Computed values

We ran RPBE on rescaled r2SCAN geometries on one I atom captured by the N monovacancy in tetragonal AlN2Ti [I41/amd] (remark: not checked against measurements; the small cell strains the interstitial, raising its energy; the small cell strains the trapped impurity, raising its energy) and found that its log₁₀ c_v for 50% I trapping at 100 °C (c_v in vacancies per host atom) is -70.1, its log₁₀ c_v for 50% I trapping at 400 °C (c_v in vacancies per host atom) is -38.7 and its log₁₀ c_v for 50% I trapping at 800 °C (c_v in vacancies per host atom) is -24.1.

We ran RPBE on rescaled r2SCAN geometries on one I atom captured by the Ti monovacancy in cubic CTi [Fm-3m] (remark: not checked against measurements; the small cell strains the interstitial, raising its energy; the lone vacancy reconstructs, with host C displaced off the lattice sites) and found that its log₁₀ c_v for 50% I trapping at 100 °C (c_v in vacancies per host atom) is -64.1, its log₁₀ c_v for 50% I trapping at 400 °C (c_v in vacancies per host atom) is -35.0 and its log₁₀ c_v for 50% I trapping at 800 °C (c_v in vacancies per host atom) is -21.4.

We ran RPBE on rescaled r2SCAN geometries on one I atom captured by the Ir monovacancy in cubic AlIr [Pm-3m] (remark: not checked against measurements; the real crystal is probably full of vacancies, unlike this ideal one; the small cell strains the interstitial, raising its energy) and found that its log₁₀ c_v for 50% I trapping at 100 °C (c_v in vacancies per host atom) is -77.6, its log₁₀ c_v for 50% I trapping at 400 °C (c_v in vacancies per host atom) is -42.9 and its log₁₀ c_v for 50% I trapping at 800 °C (c_v in vacancies per host atom) is -26.8.